Task: estimate the HISS result for an O vacancy with added H and F near the interface of SiO2 on the polar faces of 4H-SiC (0.9 Å into a-SiO$_2$ from interface 1 (a-SiO$_2$ on Si-face (0001) 4H-SiC)) (remark: one site in one model; its depth differs with its charge; not checked against measurements).
Answer: binding energy (positive if bound) relative to a free H atom and a free F atom (charge 0 before and after) 7.07 eV, binding energy (positive if bound) relative to a free H atom and a free F atom (Fermi level at mid-gap of 4H-SiC) 7.07 eV and binding energy (positive if bound) relative to a free H atom and a free F atom (Fermi level at the CBM of 4H-SiC) 7.07 eV